Within r2SCAN+rVV10, Rb2TcI5Br (space group I4mm, No. 107) is found to have a V_zz(Rb) of 0.32 ×10²¹ V/m², a (V_xx − V_yy)/V_zz at the Rb site of 0.45, a modulus of the rubidium nuclear quadrupole coupling e²Qq/h of 1.03 MHz, a highest Rb NQR frequency of 0.532 MHz, a V_zz(Tc) of -1.44 ×10²¹ V/m² and a (V_xx − V_yy)/V_zz at the Tc site of 0.13.
Y2VIr4Ge3 (space group P-4m2) was studied in r2SCAN, where its cell volume per atom equals 17.6 A^3/atom.